Calculated properties

With DFT (PBEsol), we obtain for TiMo3 (Cmmm) (remark: without LO-TO splitting) a highest zone-center phonon of 260 cm⁻¹.
Calculations on Sn4AsF4Cl (#8) with MS2 (remark: doubtful: it includes the strain energy of another functional's geometry) yield a formation energy of -1.27 eV per atom.
With PET-MAD-S 1.6 (machine-learned potential), we obtain for Y3Ti3Al2C2 (#99) (ε_biax = +4.5% in the (100) plane, all other strains zero) an energy relative to the unstrained cell of 51.13 meV/atom and a mean in-plane stress, positive in tension of 8.422 GPa.
Calculations on ordered Sn0.5Si0.5O2 (#65) (shear strain of +6.75% between the [001] and [010] directions) with r2SCAN+D3(BJ) (remark: without LO-TO splitting) yield a highest zone-center phonon of 870 cm⁻¹.
With LAK, we obtain for ordered AlP0.8As0.2 (#119) a formation energy of -0.72 eV per atom.
With revTPSS, we obtain for ordered In0.5Ga0.5As (#156) (ε_biax = -1.5% in the (0001) plane, all other strains zero) an energy relative to the unstrained cell of 5.642 meV/atom and a mean in-plane stress, positive in tension of -2.234 GPa.
Calculations on NbMoReWS8 (#25) (-2% (010) biaxial strain) with r2SCAN+rVV10 yield a density of states within about 0.4 eV of the Fermi level of 0.357 states/eV per atom.
Calculations on ordered MnS0.5Te0.5 (#6) ([100] axis strained uniaxially by -0.75%) with r2SCAN+rVV10 yield a hole mass (harmonic mean over directions) of 1.161 m_e and a largest spin moment on one atom of 4.071 μB.
With DFT-LDA, we obtain for W2MoSnS8 (#187) a density of states within about 0.4 eV of the Fermi level of 0.099 states/eV per atom.
Calculations on Ga2NP (#115) with DFT-LDA yield an elastic constant C33 of 172.9 GPa, an elastic constant C44 of 86.84 GPa, a Poisson's ratio (Hill average) of 0.267, a Vickers hardness (empirical estimate) of 10.66 GPa, a longitudinal speed of sound in a polycrystal of 6.607 km/s and a transverse speed of sound in a polycrystal of 3.723 km/s.
With PBE+D3(BJ), we obtain for HfZrSSe3 (#156) (-0.75% (0001) biaxial strain) a lattice constant a of 3.673 Å, a lattice constant c of 11.99 Å, a density of 6.385 g/cm³, a mean distance to the nearest neighbour of 2.627 Å, a shortest distance from Hf to its first shell of neighbours of 2.657 Å and a longest distance from Hf to its first shell of neighbours of 2.658 Å.
Calculations on KLaCr2O6 (#123) with DFT (PBE) yield a density of 5.504 g/cm³, a mean distance to the nearest neighbour of 2.060 Å, a lattice constant a of 3.885 Å, a lattice constant c of 7.557 Å and a mean distance from the Cr site to its 6 nearest neighbours of 1.932 Å.